DFT results

amorphous In-Ga-Zn-O (In:Ga:Zn = 1:2:1), Zn atom (with a share of the trapped electrons; neighbours O at 1.91, 2.16 and 2.23 Å; nearest metal Ga at 2.35 Å; 2.37 Å from the defect) at interstitial H (charge -1; as a hydroxyl; nearest metals Ga at 2.2 Å, Zn at 2.4 Å, Zn at 2.5 Å, Ga at 2.5 Å and Zn at 2.6 Å); HSE06 ΔSCF on r2SCAN geometries (remark: not checked against measurements; a learned potential made the glass; metals trap two of the electrons, and in HSE06 such forms are almost never as stable as charge +1; includes a lasting rearrangement of the glass; without the cell's charged background, about 0.2 eV higher per unit of positive charge); Zn 2p XPS binding energy shift vs. the mean over Zn atoms in the defect-free film: -0.43 eV
amorphous In-Ga-Zn-O (In:Ga:Zn = 2:1:1), Zn atom (bonded to 4 O; 2.59 Å from the defect) at interstitial H (charge +1; as a hydroxyl; nearest metals Zn at 2.6 Å, In at 2.7 Å, In at 3.0 Å, In at 3.0 Å and In at 3.0 Å); r²SCAN (remark: not checked against measurements; a learned potential made the glass; includes a lasting rearrangement of the glass; without the cell's charged background, about 0.2 eV higher per unit of positive charge; with the core hole its sign may differ); Zn 1s binding energy shift in the initial-state approximation, relative to the Zn mean in the pristine film: 0.09 eV; initial-state Zn 1s core-level shift (CLS) from the same atom's binding energy in the pristine structure: 0.08 eV